Computed values

* YScSe in P4/nmm, (001)-plane biaxial strain: +1.6%, cell clamped out of plane: OFR2 density of states within about 0.2 eV of the Fermi level 0.851 states/eV per atom
* V12PbAs3 in Fm-3: PBEsol+DMFT calculated band gap 0.00 eV